Simulation summary

Ir3Hf in Pm-3m, (001)-plane biaxial strain: +2.4%, cell clamped out of plane / DFT-PBEsol / average nearest-neighbor distance: 2.808 Å / shortest Ir–neighbor distance in the first coordination shell: 2.808 Å / distance from iridium to the furthest atom in its first coordination sphere: 2.841 Å